With GGA-PBEsol, we obtain for the (11-20) face of SnCuZr [P-6m2] (6.6 Å thin film) a theoretical band gap of 0.0 eV.

With HSE06+D3, we obtain for a two-dimensional (2D) nanosheet of Sn2ZrSe6 [P-31m] (layer number N = 1) an ionisation energy of 6.7 eV.

With LDA, we obtain for the (11-20) face of CuPt-ordered GaP0.5As0.5 [R3m] (5.9 Å thin film) an EA of 5.2 eV.

With BLYP, we obtain for the (010) face of ZnMg2Si [Amm2] (5.8 Å thin film) (remark: doubtful: it includes the strain energy of another functional's geometry) a surface formation energy of 0.6 J m-2.